Computed values

[PET-OMAD-S (machine-learned potential)] Y2AlSi2 (Immm), -1% biaxial strain in the (001) plane: softest optical mode frequency at q = 0 (negative if unstable) = 120.7 cm⁻¹
[SevenNet-0+D3(BJ) (machine-learned potential)] CsErS₂ (R3̄m, No. 166): softest optical mode frequency at q = 0 (negative if unstable) = 55.38 cm⁻¹
[PET-MAD-S 1.6+D3(BJ) (machine-learned potential)] SnC₂N₄ (Pn3̄m, No. 224): softest optical mode frequency at q = 0 (negative if unstable) = -168.2 cm⁻¹
[DFT-HSE06] SrPtGe₃ (I4mm, No. 107), under uniaxial strain of +1.2% in the [001] direction: softest optical mode frequency at q = 0 (negative if unstable) = 93.18 cm⁻¹
[DFT-PBEsol] Ni₂Ag₅ (C2/m, No. 12): softest optical mode frequency at q = 0 (negative if unstable) = 83.28 cm⁻¹
[DFT-PBEsol] CaTiGa (P4/nmm, No. 129): softest optical mode frequency at q = 0 (negative if unstable) = 108.6 cm⁻¹, ρ_ab (phonon-limited, 300 K) = 56.65 uOhm cm, phonon resistivity ρ_ph parallel to c at T = 300 K = 226.0 uOhm cm, dimensionless electron–phonon coupling λ_el-ph = 0.466, electron mean free path (EMFP) at 300 K = 2.868 nm
[DFT-r2SCAN] Ba3Ti2O7 (Fmm2), at 2.5 GPa: softest optical mode frequency at q = 0 (negative if unstable) = 79.63 cm⁻¹, relative permittivity ε_r (electronic contribution, averaged over directions) = 5.006, long-wavelength index of refraction (isotropic average) = 2.237
[DFT-HSE06] K2ThCu2S4 (C2/m), at 6 GPa: softest optical mode frequency at q = 0 (negative if unstable) = 83.71 cm⁻¹